Calculated properties

compound & symmetry & case & functional & remark & result \\
\hline
ordered Hf$_{0.5}$Zr$_{0.5}$O$_2$ & Pc & fluorine–silicon complex ($\mathrm{F_{O}}$–$\mathrm{Si_{Hf}}$), polar orthorhombic phase, Hf and Zr in alternate (001) planes, charge 0, spin 1/2, on the O site with 2 Hf and 1 Zr at a mean 2.11 Å, about C1 symmetry, nucleus: Zr with 7 O at 2.10 to 2.29 Å, 3.3 Å from the atom with the most spin & DD-PBE0 on HSE06 geometries & this charge is never the stable one & quadrupole coupling eQVzz/h of ⁹¹Zr 18.7 MHz; net spin on the atom (in its Voronoi cell) 0.008 electrons \\
monoclinic zirconium dioxide & P2$_1$/c & chlorine–magnesium complex ($\mathrm{Cl_{O}}$–$\mathrm{Mg_{Zr}}$), charge -2, spin 1/2, on the O site with 3 Zr at a mean 2.09 Å, about C1 symmetry, nucleus: Zr with 7 O at 2.03 to 2.28 Å, 3.98 Å from the atom with the most spin & HSE & not checked against measurements & quadrupole coupling eQVzz/h of ⁹¹Zr -27.7 MHz; field-gradient asymmetry η 0.34 \\
zirconium silicate (ZrSiO$_4$) & I4$_1$/amd & lanthanum–lanthanum complex ($\mathrm{La_{Zr}}$–$\mathrm{La_{Zr}}$), charge +2, spin 2, about C2 symmetry, nucleus: Zr with 8 O at 2.05 to 2.30 Å, 2.11 Å from the atom with the most spin, mean of 2 alike & HSE & the defect's images may have set the spin's place & quadrupole coupling eQVzz/h of ⁹¹Zr 20.2 MHz; field-gradient asymmetry η 0.77; net spin on the atom (in its Voronoi cell) -0.016 electrons; net s spin on the atom (in its PAW sphere) -0.003 electrons; net p spin on the atom (in its PAW sphere) -0.001 electrons; net d spin on the atom (in its PAW sphere) -0.012 electrons \\
monoclinic HfO2 & P21/c & F on O's site next to Zr on Hf's site, charge 0, spin 1/2, on the O site with 3 Hf at a mean 2.08 Å, about C1 symmetry, nucleus: Zr with 6 O at 2.13 to 2.27 Å and 1 F at 2.22 Å, part of the defect and with the most spin & DD-PBE0 on HSE06 geometries & not checked against measurements; the sign means little, as η is near 1 & quadrupole coupling eQVzz/h of ⁹¹Zr -35.3 MHz \\